DFT results

| Formula | Space group | Case | measured | Functional | Remark | Result |
|---|---|---|---|---|---|---|
| HgBe3S2Se2 | Pmm2 | - | - | PBEsol | - | enthalpy of formation -0.70 eV/atom |
| AgCr2BiBr8 | I422 | - | - | LDA | not the ground state | largest atomic spin magnetic moment 3.393 Bohr magnetons |
| Al2Si2O7 | C2/m | - | - | AM05 | - | calculated energy band gap 5.35 eV |
| ordered TaTiGe0.5Si0.5 | P4mm | - | - | PBEsol | - | density of states within about 0.2 eV of the Fermi energy 0.578 states/eV per atom; Hill-averaged shear modulus GH 80.08 GPa; Hill-averaged Young's modulus 209.7 GPa; elastic tensor component C11 243.3 GPa; elastic tensor component C12 184.1 GPa; elastic tensor component C13 110.3 GPa |
| chalcopyrite CuGaSe2 | - | +0.75% biaxial strain parallel to (110) | unstrained CuGaSe2 (I-42d): band gap = 1.63 eV | TM | - | calculated energy band gap 0.37 eV |
| BaZnGa | P4/nmm | - | - | PBEsol | - | enthalpy of formation -0.35 eV/atom |
| ordered Ta0.5Nb0.5N | Pmma | - | - | r²SCAN | - | unit cell dimension a 5.601 Å; lattice parameter b 2.959 Å; c-axis lattice parameter 5.127 Å; mass per unit volume 11.80 g/cm³; average nearest-neighbour interatomic distance 2.206 Å |
| ZnCdCl4 | P2221 | - | - | PBEsol | - | lowest q = 0 optical phonon frequency ν_opt (minus sign if imaginary) 25.64 1/cm; average high-frequency dielectric constant 2.983; direction-averaged n(0) 1.727 |
| Ba2Rh2Zn | R-3m | -1.6% biaxial strain in the (0001) plane | - | PBEsol | - | calculated energy band gap 0.00 eV |
| YCuGa5 | P4/mmm | - | - | PBEsol | - | K0 81 GPa |
| ordered Cs0.5Rb0.5LiS | P4mm | - | - | PBE0 | - | calculated smallest valence-to-conduction band gap at the same k-point 4.458 eV |
| NbP2 | C2/m | uniaxially strained by +2.4% along [010] | - | r²SCAN | - | lowest q = 0 optical phonon frequency ν_opt (minus sign if imaginary) 168.7 1/cm |